compound, symmetry, functional, result
LaRhBi₂, "C2/c, monoclinic", r2SCAN+rVV10, unscreened plasma energy of free electrons 3.25 eV; least unscreened plasma energy over polarisations 2.57 eV; lowest plasmon 13.31 eV; sunlight absorbed by an opaque piece 46 %; daylight through a 10 nm film 26 %; width of hyperbolic range 0.00 eV
InTi₃S₆, "P3̄m1, trigonal", r2SCAN+rVV10, unscreened plasma energy of free electrons 2.62 eV; least unscreened plasma energy over polarisations 0.59 eV; lowest plasmon 7.64 eV; sunlight absorbed by an opaque piece 60 %; daylight through a 10 nm film 36 %; width of hyperbolic range 0.00 eV
NiIr5Ga4, P4/mmm, r²SCAN, unscreened plasma energy of free electrons 4.14 eV; least unscreened plasma energy over polarisations 3.18 eV; lowest plasmon 20.27 eV; sunlight absorbed by an opaque piece 44 %; daylight through a 10 nm film 21 %; width of hyperbolic range 0.00 eV
La3AlSe2, Immm, r2SCAN+rVV10, unscreened plasma energy of free electrons 2.34 eV; least unscreened plasma energy over polarisations 2.08 eV; lowest plasmon 11.46 eV; plasmonic quality −ε1/ε2 at 633 nm 0.07; sunlight absorbed by an opaque piece 55 %; daylight through a 10 nm film 51 %
Ca₂Ag₂In₃, "C2/m, monoclinic", r²SCAN, unscreened plasma energy of free electrons 4.69 eV; least unscreened plasma energy over polarisations 4.33 eV; lowest plasmon 10.81 eV; plasmonic quality −ε1/ε2 at 633 nm 0.64; sunlight absorbed by an opaque piece 32 %; daylight through a 10 nm film 27 %
SrNiCuGe, "R3m, rhombohedral", r²SCAN, unscreened plasma energy of free electrons 4.85 eV; least unscreened plasma energy over polarisations 1.38 eV; lowest plasmon 12.37 eV; plasmonic quality −ε1/ε2 at 633 nm 0.55; sunlight absorbed by an opaque piece 43 %; daylight through a 10 nm film 50 %
Y₂Rh₅Zn₂Sn, "P4/mbm, tetragonal", r²SCAN, unscreened plasma energy of free electrons 4.05 eV; least unscreened plasma energy over polarisations 3.11 eV; lowest plasmon 11.80 eV; plasmonic quality −ε1/ε2 at 633 nm 0.20; sunlight absorbed by an opaque piece 42 %; daylight through a 10 nm film 29 %
Nb₂NiB₂, "Cmmm, orthorhombic", r²SCAN, unscreened plasma energy of free electrons 3.44 eV; least unscreened plasma energy over polarisations 3.15 eV; lowest plasmon 21.45 eV; sunlight absorbed by an opaque piece 45 %; daylight through a 10 nm film 20 %; width of hyperbolic range 0.00 eV
Ti₂NiPtCu₂Al₂, "P4̄m2, tetragonal", r²SCAN, unscreened plasma energy of free electrons 2.71 eV; lowest plasmon 16.13 eV; sunlight absorbed by an opaque piece 48 %; daylight through a 10 nm film 29 %; width of hyperbolic range 0.00 eV; mean interband ε2 from 800 to 2500 nm 32
LaRhAuGa₂, "P4/nmm, tetragonal", r²SCAN, unscreened plasma energy of free electrons 4.36 eV; least unscreened plasma energy over polarisations 3.41 eV; lowest plasmon 12.59 eV; plasmonic quality −ε1/ε2 at 633 nm 0.25; sunlight absorbed by an opaque piece 37 %; daylight through a 10 nm film 29 %
PdAu₁₅, "P6̄m2, hexagonal", r²SCAN, unscreened plasma energy of free electrons 7.70 eV; lowest plasmon 22.42 eV; plasmonic quality −ε1/ε2 at 633 nm 1.3; sunlight absorbed by an opaque piece 24 %; daylight through a 10 nm film 41 %; width of hyperbolic range 0.00 eV
PdCu5Si2, Immm, r²SCAN, unscreened plasma energy of free electrons 6.20 eV; least unscreened plasma energy over polarisations 5.65 eV; lowest plasmon 17.20 eV; plasmonic quality −ε1/ε2 at 633 nm 0.63; sunlight absorbed by an opaque piece 35 %; daylight through a 10 nm film 34 %
Zr₂Ta₂Rh, "I4/mmm, tetragonal", r²SCAN, unscreened plasma energy of free electrons 4.54 eV; least unscreened plasma energy over polarisations 3.00 eV; lowest plasmon 19.41 eV; plasmonic quality −ε1/ε2 at 633 nm 0.17; sunlight absorbed by an opaque piece 36 %; daylight through a 10 nm film 20 %
YCu₂In, "Pmma, orthorhombic", r²SCAN, unscreened plasma energy of free electrons 3.97 eV; least unscreened plasma energy over polarisations 3.32 eV; lowest plasmon 12.65 eV; plasmonic quality −ε1/ε2 at 633 nm 0.19; sunlight absorbed by an opaque piece 40 %; daylight through a 10 nm film 27 %
Sc₆Cu₅Ge, "Immm, orthorhombic", r²SCAN, unscreened plasma energy of free electrons 3.70 eV; least unscreened plasma energy over polarisations 3.11 eV; lowest plasmon 13.13 eV; sunlight absorbed by an opaque piece 47 %; daylight through a 10 nm film 42 %; width of hyperbolic range 0.00 eV
Nb11W, Immm, r²SCAN, unscreened plasma energy of free electrons 6.77 eV; least unscreened plasma energy over polarisations 6.72 eV; lowest plasmon 10.57 eV; plasmonic quality −ε1/ε2 at 633 nm 0.16; sunlight absorbed by an opaque piece 31 %; daylight through a 10 nm film 21 %